Relaxed structures from a DFT study of N on S's site at the S core of the 30° Shockley partial in ZnS (F-43m)

They can include metastable forms and reference structures, such as a clean host or a free molecule. Learned potentials proposed many of the starting structures, and made any amorphous part.

The defect in the dipole's cell (NS287Zn288, charge +2, net moment 1 μB), relaxed in r2SCAN:
576
Lattice="20.4859 -18.6917 0.9476 19.2474 18.6917 -1.1336 0 0 15.2456" pbc="T T T"
Zn 12.67 9.684 -0.462
Zn 25.9 9.754 -0.527
S 12.694 12.037 -0.462
S 25.894 12.07 -0.49
S 21.545 5.829 -0.363
Zn 17.098 6.567 -0.362
Zn 23.728 6.633 -0.424
S 17.092 8.908 -0.399
S 23.71 8.955 -0.444
Zn 19.295 9.701 -0.395
S 19.314 12.039 -0.379
Zn 14.913 12.801 -0.39
Zn 21.515 12.836 -0.409
Zn 21.606 3.503 -0.277
S 21.565 15.172 -0.348
Zn 17.186 15.937 -0.306
S 24.019 -0.4 -0.069
Zn 19.613 0.378 -0.087
Zn 26.149 0.443 -0.104
S 22.001 -3.502 0.104
Zn 17.525 -2.753 0.13
Zn 24.195 -2.739 0.118
S 15.347 -3.528 0.245
S 28.751 -3.441 0.219
Zn 13.104 0.364 0.165
Zn 15.435 -5.847 0.261
Zn 28.737 -5.824 0.305
S 13.247 -6.606 0.406
Zn 30.993 -2.773 0.538
Zn 8.851 -5.875 0.57
S 8.886 -3.553 0.642
S 35.449 -3.545 0.624
Zn 4.519 -2.719 0.729
Zn 11.179 -3.077 0.77
S 4.618 -0.378 0.817
S 31.183 -0.396 0.808
S 37.786 -0.413 0.753
Zn 35.614 0.385 0.801
Zn 2.435 0.409 0.889
Zn 8.892 0.413 0.854
S 35.75 2.714 0.982
S 9.286 2.703 1.146
Zn 4.824 3.526 1.063
Zn 31.469 3.61 1.112
S 31.443 5.906 1.182
Zn 7.106 6.617 1.22
S 10.981 -0.606 1.258
Zn 29.256 0.633 1.316
S 29.253 2.878 1.347
Zn 11.551 3.399 1.448
S 11.551 5.756 1.405
Zn 27.022 6.7 1.354
S 27.024 9.007 1.366
Zn 24.8 12.843 1.425
S 18.229 5.809 1.549
S 24.851 5.863 1.478
Zn 13.765 6.549 1.493
Zn 20.424 6.601 1.539
S 13.774 8.898 1.451
S 20.406 8.931 1.509
Zn 15.984 9.681 1.503
Zn 22.601 9.726 1.467
S 16.01 12.026 1.515
S 22.604 12.055 1.49
Zn 18.219 12.815 1.53
S 16.105 2.674 1.606
S 22.727 2.718 1.638
Zn 18.297 3.477 1.633
Zn 24.881 3.547 1.556
S 18.273 15.155 1.593
Zn 20.483 15.959 1.569
S 20.717 -0.401 1.843
S 27.324 -0.381 1.829
Zn 16.385 0.349 1.844
Zn 22.886 0.394 1.819
S 14.269 -0.539 1.931
S 23.093 -15.949 2.01
S 18.674 -3.51 2.029
S 25.355 -3.484 2.041
Zn 20.861 -2.734 1.996
Zn 18.71 -15.174 2.055
S 18.764 -12.844 2.129
S 25.374 -12.829 2.098
Zn 20.968 -12.053 2.095
S 20.987 -9.718 2.123
Zn 23.189 -8.942 2.122
S 23.186 -6.6 2.094
Zn 18.737 -5.843 2.105
Zn 25.388 -5.837 2.126
Zn 13.983 -2.964 2.139
Zn 27.565 -2.748 2.087
Zn 14.405 -12.022 2.216
S 27.62 -9.725 2.179
Zn 16.58 -8.935 2.178
S 16.548 -6.615 2.174
S 29.851 -6.608 2.229
S 14.381 -9.71 2.263
Zn 29.836 -8.973 2.276
Zn 12.192 -5.618 2.307
N 12.184 -3.679 2.294
Zn 9.985 -8.9 2.393
S 10.002 -6.595 2.439
Zn 32.077 -5.88 2.387
S 32.115 -3.519 2.447
Zn 7.776 -2.779 2.545
Zn 34.357 -2.769 2.533
S 5.574 -3.521 2.627
S 7.744 -0.421 2.671
S 34.49 -0.421 2.695
Zn 32.358 0.432 2.736
Zn 38.898 0.39 2.665
S 1.35 -0.392 2.801
Zn 5.613 0.438 2.766
Zn 34.697 3.53 2.897
S 32.483 2.741 3.001
S 5.92 2.753 2.978
Zn 8.164 3.495 3.043
S 8.213 5.83 3.136
Zn 30.346 6.689 3.102
S 28.139 5.932 3.248
S 10.455 8.92 3.248
Zn 28.115 3.645 3.265
Zn 10.442 6.562 3.293
Zn 12.67 9.683 3.349
Zn 25.905 9.762 3.278
S 12.694 12.036 3.349
S 25.905 12.081 3.316
S 11.063 -0.62 3.373
S 12.768 2.654 3.387
S 14.904 5.798 3.409
S 21.547 5.831 3.448
Zn 17.111 6.581 3.449
Zn 23.729 6.637 3.386
S 17.097 8.917 3.412
S 23.714 8.959 3.366
Zn 19.3 9.706 3.416
S 19.315 12.042 3.433
Zn 14.913 12.8 3.42
Zn 21.515 12.836 3.404
S 26.003 2.749 3.466
Zn 14.975 3.465 3.485
Zn 21.606 3.505 3.535
S 21.561 15.171 3.468
Zn 17.185 15.937 3.505
S 19.427 2.707 3.555
S 24.019 -0.4 3.739
Zn 13.175 0.373 3.736
Zn 19.608 0.381 3.745
Zn 26.149 0.444 3.705
S 17.434 -0.41 3.79
Zn 21.997 -15.166 3.923
S 22 -3.501 3.911
Zn 11.237 -3.086 3.867
Zn 17.527 -2.746 3.914
Zn 24.194 -2.738 3.929
S 19.789 -15.966 3.953
S 22.063 -12.832 3.997
Zn 17.679 -12.053 4.041
Zn 24.272 -12.052 4.007
S 24.303 -9.709 4.03
Zn 19.879 -8.944 4.03
S 19.861 -6.612 4.01
S 26.524 -6.586 4.043
Zn 22.057 -5.84 3.993
S 15.35 -3.528 4.003
S 28.751 -3.441 4.031
S 15.475 -12.841 4.108
S 17.681 -9.727 4.076
Zn 26.512 -8.941 4.077
Zn 15.433 -5.847 4.093
Zn 28.737 -5.824 4.117
Zn 13.274 -8.912 4.171
S 13.241 -6.604 4.187
S 11.077 -9.698 4.284
Zn 8.861 -5.85 4.332
S 8.939 -3.527 4.382
S 35.449 -3.545 4.435
Zn 30.993 -2.773 4.351
Zn 8.97 0.399 4.45
Zn 4.514 -2.725 4.55
S 31.182 -0.396 4.62
S 37.786 -0.412 4.563
Zn 35.614 0.387 4.611
S 4.602 -0.385 4.679
Zn 2.425 0.411 4.73
S 35.749 2.716 4.793
S 9.34 2.662 4.929
Zn 4.819 3.528 4.89
Zn 31.468 3.608 4.924
S 31.442 5.903 4.992
Zn 7.104 6.621 5.035
Zn 29.254 0.63 5.127
S 29.252 2.875 5.158
Zn 11.594 3.394 5.247
S 11.559 5.754 5.213
Zn 27.018 6.691 5.164
S 27.012 8.998 5.176
Zn 24.817 12.863 5.231
S 24.848 5.86 5.289
Zn 13.771 6.551 5.304
S 13.775 8.901 5.262
S 20.411 8.937 5.32
Zn 15.985 9.683 5.315
Zn 22.606 9.735 5.276
S 16.009 12.027 5.327
S 22.619 12.066 5.3
Zn 18.218 12.815 5.342
S 16.099 2.696 5.421
S 22.728 2.717 5.448
Zn 18.298 3.48 5.448
Zn 24.881 3.544 5.367
S 18.232 5.814 5.362
Zn 20.427 6.605 5.351
S 18.269 15.154 5.405
Zn 20.477 15.955 5.383
S 27.321 -0.381 5.64
Zn 22.895 0.395 5.631
S 14.071 -0.419 5.738
S 20.731 -0.404 5.654
Zn 16.274 0.37 5.661
S 23.089 -15.948 5.827
S 18.67 -3.509 5.827
Zn 20.86 -2.738 5.804
Zn 18.71 -15.173 5.866
S 18.762 -12.843 5.941
S 25.373 -12.828 5.915
Zn 20.967 -12.052 5.907
S 20.985 -9.717 5.935
Zn 23.188 -8.941 5.933
S 23.184 -6.598 5.906
Zn 18.745 -5.84 5.914
Zn 25.387 -5.837 5.938
S 25.353 -3.484 5.853
Zn 14.265 -2.769 5.908
Zn 27.563 -2.749 5.899
Zn 14.405 -12.029 6.023
S 27.62 -9.722 5.991
Zn 16.583 -8.945 5.988
S 16.557 -6.622 5.985
S 29.852 -6.607 6.04
S 12.072 -3.497 6.048
S 14.382 -9.717 6.062
Zn 29.836 -8.972 6.088
Zn 12.152 -5.832 6.101
Zn 9.97 -8.927 6.199
S 9.952 -6.615 6.243
Zn 32.078 -5.88 6.198
S 32.117 -3.518 6.259
Zn 34.359 -2.768 6.345
Zn 7.857 -2.745 6.31
S 5.632 -3.498 6.423
S 7.992 -0.396 6.423
S 34.493 -0.42 6.507
Zn 5.783 0.399 6.549
Zn 32.36 0.432 6.548
Zn 38.884 0.393 6.48
S 1.329 -0.397 6.62
Zn 34.697 3.533 6.71
S 5.954 2.733 6.777
S 32.484 2.742 6.813
Zn 8.19 3.476 6.833
S 8.223 5.821 6.933
Zn 30.344 6.681 6.912
Zn 28.114 3.64 7.076
S 28.137 5.928 7.059
Zn 10.447 6.561 7.101
S 10.457 8.92 7.058
Zn 25.896 9.754 7.091
S 25.892 12.07 7.13
S 12.743 2.653 7.213
S 14.901 5.795 7.223
Zn 23.728 6.633 7.197
S 17.098 8.918 7.223
S 23.708 8.955 7.178
Zn 12.671 9.685 7.16
Zn 19.301 9.708 7.226
S 12.695 12.038 7.161
S 19.319 12.044 7.243
Zn 14.914 12.802 7.233
Zn 21.521 12.84 7.212
S 26.001 2.747 7.278
Zn 14.955 3.457 7.307
Zn 21.608 3.504 7.346
S 21.546 5.831 7.259
Zn 17.108 6.58 7.26
S 21.576 15.175 7.271
Zn 17.188 15.937 7.32
S 19.43 2.71 7.366
Zn 19.603 0.383 7.536
Zn 26.148 0.442 7.519
S 17.428 -0.406 7.558
S 24.017 -0.401 7.554
Zn 21.994 -15.165 7.737
S 21.995 -3.5 7.724
Zn 17.56 -2.738 7.73
Zn 24.191 -2.739 7.74
Zn 13.015 0.363 7.677
S 19.786 -15.965 7.765
S 22.062 -12.83 7.809
Zn 24.27 -12.047 7.82
S 24.302 -9.706 7.841
Zn 19.878 -8.943 7.843
S 19.858 -6.609 7.824
Zn 22.056 -5.839 7.807
S 15.377 -3.518 7.821
S 28.751 -3.441 7.842
S 15.472 -12.837 7.922
Zn 17.678 -12.052 7.855
S 17.678 -9.724 7.891
Zn 26.513 -8.941 7.889
S 26.525 -6.586 7.854
Zn 15.442 -5.847 7.887
Zn 28.738 -5.825 7.929
Zn 13.283 -8.95 7.977
S 13.254 -6.636 7.991
S 11.074 -9.705 8.092
Zn 11.037 -2.839 8.056
Zn 8.848 -5.874 8.166
S 8.839 -3.555 8.236
S 35.45 -3.544 8.248
Zn 30.993 -2.773 8.162
Zn 4.534 -2.717 8.342
S 11.03 -0.562 8.403
S 4.64 -0.378 8.438
S 31.183 -0.397 8.431
S 37.786 -0.412 8.381
Zn 8.962 0.411 8.426
Zn 35.614 0.387 8.425
Zn 2.453 0.407 8.514
S 35.749 2.717 8.605
Zn 4.833 3.522 8.683
Zn 31.468 3.609 8.736
S 9.299 2.712 8.764
S 31.442 5.904 8.805
Zn 7.113 6.612 8.836
Zn 29.255 0.63 8.938
S 29.252 2.876 8.969
S 11.557 5.764 9.028
Zn 27.014 6.683 8.977
S 27.004 8.989 8.989
Zn 24.805 12.853 9.046
Zn 11.56 3.401 9.064
S 24.844 5.855 9.102
Zn 13.769 6.556 9.116
S 13.777 8.905 9.074
S 20.409 8.937 9.132
Zn 15.988 9.686 9.126
Zn 22.603 9.732 9.089
S 16.014 12.03 9.138
S 22.609 12.06 9.113
S 16.115 2.704 9.232
Zn 24.878 3.54 9.18
S 18.236 5.822 9.173
Zn 20.43 6.607 9.163
Zn 18.224 12.818 9.153
S 18.282 15.158 9.216
Zn 20.496 15.959 9.191
S 22.724 2.716 9.262
Zn 18.306 3.492 9.259
Zn 22.881 0.392 9.441
S 20.71 -0.4 9.465
S 27.323 -0.382 9.451
Zn 16.373 0.383 9.472
S 23.1 -15.95 9.63
Zn 20.861 -2.733 9.619
S 14.228 -0.425 9.553
Zn 18.71 -15.174 9.68
S 25.379 -12.831 9.718
Zn 20.967 -12.053 9.72
S 20.985 -9.717 9.746
Zn 23.189 -8.941 9.745
S 23.185 -6.599 9.717
Zn 18.74 -5.836 9.728
Zn 25.388 -5.838 9.749
S 18.67 -3.503 9.651
S 25.352 -3.485 9.664
Zn 14.29 -2.756 9.743
Zn 27.563 -2.75 9.71
S 18.762 -12.844 9.752
Zn 14.404 -12.024 9.84
S 27.623 -9.728 9.799
Zn 16.578 -8.936 9.802
S 16.545 -6.609 9.798
S 14.377 -9.709 9.888
Zn 29.838 -8.975 9.899
S 29.852 -6.609 9.852
Zn 12.167 -5.933 9.93
S 12.152 -3.635 9.934
Zn 9.963 -8.951 10.014
Zn 32.078 -5.88 10.01
S 9.949 -6.64 10.06
S 32.116 -3.519 10.07
S 5.587 -3.511 10.246
Zn 34.358 -2.769 10.156
Zn 7.783 -2.722 10.158
S 7.822 -0.386 10.288
S 34.489 -0.421 10.318
Zn 38.908 0.389 10.289
S 1.363 -0.392 10.425
Zn 5.676 0.425 10.379
Zn 32.358 0.432 10.36
Zn 34.697 3.532 10.521
S 32.483 2.742 10.625
S 5.927 2.75 10.597
Zn 8.166 3.495 10.659
Zn 30.345 6.681 10.728
S 8.215 5.835 10.755
Zn 28.114 3.64 10.889
S 28.137 5.928 10.871
Zn 10.445 6.562 10.916
S 10.457 8.921 10.872
Zn 25.896 9.754 10.906
S 25.892 12.072 10.941
S 12.761 2.667 11.015
S 14.905 5.804 11.033
Zn 23.726 6.633 11.011
S 17.099 8.921 11.036
S 23.707 8.955 10.99
Zn 12.672 9.684 10.973
Zn 19.302 9.709 11.039
S 12.695 12.038 10.972
Zn 14.915 12.801 11.043
Zn 21.52 12.839 11.027
S 26.002 2.747 11.09
Zn 14.964 3.469 11.111
S 21.544 5.83 11.072
Zn 17.111 6.584 11.072
S 19.319 12.045 11.056
S 21.575 15.174 11.092
Zn 17.189 15.937 11.126
S 19.425 2.709 11.181
Zn 21.605 3.504 11.16
Zn 26.148 0.441 11.327
S 11.016 -0.571 11.435
S 17.425 -0.403 11.414
S 24.017 -0.402 11.36
Zn 13.095 0.373 11.418
Zn 19.602 0.384 11.368
Zn 22.004 -15.169 11.543
S 21.996 -3.501 11.536
S 19.794 -15.967 11.575
S 22.066 -12.834 11.618
Zn 24.276 -12.055 11.627
S 19.859 -6.61 11.632
Zn 22.056 -5.84 11.616
Zn 17.561 -2.735 11.562
Zn 24.192 -2.74 11.552
S 15.472 -12.838 11.735
Zn 17.678 -12.052 11.665
S 17.678 -9.725 11.699
S 24.304 -9.711 11.651
Zn 19.878 -8.943 11.653
Zn 26.514 -8.944 11.697
S 26.525 -6.588 11.664
Zn 15.44 -5.841 11.714
Zn 28.737 -5.825 11.739
S 15.376 -3.511 11.667
S 28.751 -3.442 11.653
Zn 13.282 -8.945 11.818
Zn 11.046 -2.834 11.843
S 11.075 -9.705 11.909
S 13.252 -6.629 11.854
Zn 8.849 -5.872 11.981
S 8.846 -3.551 12.038
Zn 30.992 -2.773 11.973
S 35.451 -3.544 12.058
Zn 4.532 -2.721 12.176
S 31.181 -0.396 12.243
S 37.788 -0.412 12.182
Zn 9.046 0.397 12.158
Zn 35.616 0.387 12.232
S 4.637 -0.381 12.299
Zn 2.452 0.406 12.349
S 35.751 2.716 12.415
Zn 4.824 3.524 12.507
Zn 31.468 3.608 12.548
S 9.309 2.697 12.57
S 31.442 5.903 12.619
Zn 7.106 6.622 12.654
Zn 29.253 0.631 12.751
S 29.252 2.876 12.782
S 11.558 5.752 12.843
Zn 27.018 6.69 12.788
S 27.012 8.996 12.8
Zn 11.561 3.389 12.858
S 24.848 5.858 12.913
Zn 13.768 6.549 12.928
S 13.775 8.899 12.887
S 20.409 8.935 12.944
Zn 15.985 9.682 12.938
Zn 22.604 9.734 12.902
S 22.617 12.065 12.925
Zn 24.815 12.862 12.861
S 16.09 2.689 13.047
Zn 24.881 3.543 12.991
S 18.228 5.81 12.986
Zn 20.424 6.603 12.976
S 16.009 12.026 12.95
Zn 18.218 12.814 12.965
S 18.271 15.153 13.027
Zn 20.479 15.954 13.003
S 22.728 2.717 13.072
Zn 18.29 3.476 13.074
S 20.733 -0.406 13.273
S 27.321 -0.381 13.262
Zn 16.272 0.363 13.298
Zn 22.897 0.394 13.252
S 23.094 -15.95 13.448
Zn 20.862 -2.738 13.435
S 14.074 -0.421 13.417
Zn 18.712 -15.173 13.487
S 25.375 -12.829 13.537
Zn 20.968 -12.053 13.527
S 23.184 -6.599 13.527
Zn 18.747 -5.841 13.54
S 18.673 -3.511 13.473
S 25.353 -3.485 13.475
Zn 27.563 -2.749 13.521
S 18.763 -12.843 13.562
S 20.986 -9.718 13.556
S 27.62 -9.721 13.613
Zn 16.582 -8.943 13.614
Zn 23.19 -8.942 13.554
S 16.558 -6.621 13.605
Zn 25.388 -5.838 13.559
Zn 14.263 -2.764 13.585
Zn 14.405 -12.028 13.655
S 14.383 -9.717 13.71
Zn 29.837 -8.972 13.71
S 29.852 -6.606 13.663
Zn 9.971 -8.929 13.828
Zn 32.078 -5.879 13.821
Zn 12.149 -5.824 13.769
S 12.067 -3.486 13.831
S 9.951 -6.617 13.877
S 32.117 -3.518 13.881
Zn 34.359 -2.769 13.966
Zn 7.852 -2.746 13.993
S 5.628 -3.497 14.067
S 8.002 -0.395 14.105
S 34.493 -0.421 14.128
Zn 38.887 0.393 14.098
S 1.333 -0.397 14.233
Zn 5.786 0.402 14.189
Zn 32.36 0.431 14.17
Zn 34.699 3.53 14.332
S 5.945 2.736 14.407
S 32.485 2.741 14.436
Zn 8.174 3.495 14.463
Zn 30.346 6.69 14.539
S 8.216 5.834 14.564
Zn 28.115 3.645 14.7
S 28.139 5.932 14.683
Zn 10.443 6.564 14.724
S 10.456 8.921 14.682
S 12.709 2.604 14.849
S 14.889 5.773 14.847
S 26.003 2.749 14.902
Zn 14.934 3.432 14.93
S 19.428 2.705 14.988
S 17.444 -0.419 15.179
S 19.787 -15.966 15.387
Zn 21.996 -15.166 15.356
S 22.063 -12.831 15.43
Zn 24.271 -12.048 15.44
S 19.861 -6.612 15.447
Zn 22.057 -5.841 15.429
S 15.475 -12.841 15.547
Zn 17.68 -12.053 15.477
S 17.681 -9.726 15.513
S 24.302 -9.707 15.463
Zn 19.88 -8.945 15.465
Zn 26.513 -8.941 15.511
S 26.525 -6.586 15.477
Zn 13.275 -8.913 15.621
S 11.077 -9.697 15.719
